DFT results

Crystal  System  Functional  Remark  Result
bare CoSi2(111) slab whose topmost trilayer is Si–Co–Si  Ti atom (bonded to 4 N, and to Co of the surface) of intact adsorbed Ti(NMe2)4, surface coverage 0.91 nm⁻²  r2SCAN on r2SCAN+rVV10 geometries  -  Bader charge on Ti in the ground state 1.83 e; q_Bader(Ti) with the core hole (hole charge included) 1.45 e; Bader electrons gained by the adsorbate upon core-hole creation (overestimates the charge transfer) 1.18
amorphous Si3N4 with 4.3 NH2 and 4.3 NH per nm²  C atom (bonded to H, O and C, and to N of the surface) of intact adsorbed MeCHO, coverage 0.86 per nm²  PBEsol ΔSCF on r2SCAN+rVV10 geometries  not checked against measurements; one small patch, and a learned potential made the glass; the surface is metastable, as it has a lower form; at best metastable, as a reacted form is lower  core-level C 1s binding-energy shift (relative to C bonded to H, O and C in gaseous MeCHO) -2.96 eV
adsorbate-free Ru (0001) facet  surface Ru atom (bonded to 9 Ru, and to Cl of the adsorbate; level with the adsorbate-free surface's top heavy atom; one of 8 alike) beside the adsorbed product of the step MoCl4* → MoCl3* + Cl* (earlier: MoCl5 dissociates at its bond to Cl), surface coverage 0.99 nm⁻²  r2SCAN+rVV10  the product may have lower forms  min. Ru-Ru bond distance 2.58 Å; largest bonded Ru–Ru distance 2.72 Å; bond length between surface Ru and adsorbate Cl 2.72 Å
vitreous SiO2  reaction Si-O + HCl → Si-Cl + H-O of one molecule with one Si-O bond, before gas exposure, at one 1.62 Å bond chosen for a low TS, where the attacked Si is 4-fold coordinated by O and the leaving O is 2-fold coordinated by Si with a bond angle of 128°  r2SCAN+rVV10  a learned potential made the glass  net charge on the attacked Si by Bader partitioning 3.26 e; Bader charge on the leaving O atom -1.62 e
a free-standing (101) film of 10 cation layers cut from polar orthorhombic (Pca21) HfO2  polar axis c, bare  r2SCAN+rVV10  not checked against measurements; includes the effect of the field from its faces' net charge; it may have no barrier to the lower form; only metastable  excess stress per surface in the direction of the 5.01 Å cell edge (positive values tensile) -2.34 N/m; excess stress per surface transverse to the 5.01 Å cell edge (positive values tensile) 4.15 N/m; magnitude of the excess shear stress per face along the 5.01 Å cell edge 0.08 N/m
gallium zinc oxide (amorphous, 1 Ga per 2 Zn)  O atom (bonded to 1 Ga and 2 Zn; 3.21 Å from the defect) at an O vacancy (charge +2; the missing O was bonded to 1 Ga and 2 Zn; nearest metals Zn at 2.5 Å, Zn at 2.5 Å, Ga at 2.9 Å, Ga at 3.1 Å and Ga at 3.4 Å)  r²SCAN  such values missed their lab check; a learned potential made the glass; includes a lasting rearrangement of the glass  C_Q (e²qQ/h) of ¹⁷O -4.79 MHz; electric field gradient asymmetry parameter 0.68
a-InGaZnO4 (low density, 5.53 g/cc)  O atom (bonded to 2 In and 1 Zn; to 3 In and 1 Zn without the defect; 3.77 Å from the defect) at an O vacancy holding one H (charge -1; as H on metal; the missing O was bonded to 2 In and 1 Ga; nearest metals In at 1.9 Å, Ga at 1.9 Å, In at 2.1 Å, Zn at 3.9 Å and Zn at 3.9 Å)  r²SCAN  such values missed their lab check; a learned potential made the glass; metals trap two of the electrons, and in HSE06 such forms are almost never as stable as charge +1  C_Q (e²qQ/h) of ¹⁷O 5.65 MHz; electric field gradient asymmetry parameter 0.19
indium gallium oxide (amorphous, 1 In per 2 Ga)  O atom (bonded to 1 In and 2 Ga; 1.92 Å from the defect) at interstitial H (charge -1; as a hydroxyl; nearest metals Ga at 2.5 Å, In at 2.6 Å, Ga at 2.6 Å, In at 2.8 Å and Ga at 2.9 Å)  r²SCAN  such values missed their lab check; a learned potential made the glass; metals trap two of the electrons, and in HSE06 such forms are almost never as stable as charge +1; includes a lasting rearrangement of the glass  C_Q (e²qQ/h) of ¹⁷O 4.51 MHz; electric field gradient asymmetry parameter 0.72